Calculated properties

Formula & Space group & Case & Method & Remark & Result \\
\hline
MnTeSe$_{4}$ & C2/m & at 300 K & r2SCAN+rVV10 & metallic, and in good metals electrons carry most of the heat; the lattice part leaves out scattering by electrons, so may be too high & lattice thermal conductivity (a) 2.4 W/(m K); lattice thermal conductivity (b) 8.0 W/(m K); lattice thermal conductivity (c) 6.7 W/(m K) \\
delta-Pd$_{2}$Al$_{3}$ & - & at 300 K & r²SCAN & metallic, and in good metals electrons carry most of the heat; the lattice part leaves out scattering by electrons, so may be too high & lattice thermal conductivity (a) 9.0 W/(m K); lattice thermal conductivity (b) 9.0 W/(m K); lattice thermal conductivity (c) 9.7 W/(m K) \\
CuAlSiSe4 & I-4 & at 300 K & r²SCAN & - & lattice thermal conductivity 6.0 W/(m K); isotopically pure lattice thermal conductivity 6.1 W/(m K); lattice thermal conductivity in 100 nm grains 2.8 W/(m K); lattice thermal diffusivity 3.8 mm²/s; isochoric heat capacity 1.61 MJ/(m³ K); heat capacity weighted anharmonic linewidth percent of frequency 1.4 \\
parakeldyshite (Na$_{2}$ZrSi$_{2}$O$_{7}$) & P$\bar{1}$ & at 300 K & r²SCAN & - & lattice thermal conductivity (a) 2.1 W/(m K); lattice thermal conductivity (b) 1.9 W/(m K); lattice thermal conductivity (c) 1.8 W/(m K) \\
Ba$_{3}$MnSb$_{2}$O$_{9}$ & P$\bar{3}$m1 & at 600 K & r2SCAN+U & - & lattice thermal conductivity 2.4 W/(m K); isotopically pure lattice thermal conductivity 2.4 W/(m K); lattice thermal conductivity in 100 nm grains 2.0 W/(m K); lattice thermal diffusivity 0.84 mm²/s; isochoric heat capacity 2.81 MJ/(m³ K); heat capacity weighted anharmonic linewidth percent of frequency 5.4 \\
LaSiO$_{3}$F & P$\bar{6}$2c & at 600 K & r²SCAN & - & lattice thermal conductivity (a) 1.4 W/(m K); lattice thermal conductivity (b) 1.4 W/(m K); lattice thermal conductivity (c) 1.3 W/(m K) \\
MgGaAlTe$_{4}$ & I$\bar{4}$ & at 600 K & r2SCAN+rVV10 & - & lattice thermal conductivity 2.0 W/(m K); isotopically pure lattice thermal conductivity 2.1 W/(m K); lattice thermal conductivity in 100 nm grains 1.4 W/(m K); lattice thermal diffusivity 1.6 mm²/s; isochoric heat capacity 1.27 MJ/(m³ K); heat capacity weighted anharmonic linewidth percent of frequency 2.3 \\
Mn3PSe8 & R-3m & at 600 K & r2SCAN+rVV10 & - & lattice thermal conductivity (a) 10 W/(m K); lattice thermal conductivity (b) 10 W/(m K); lattice thermal conductivity (c) 1.0 W/(m K) \\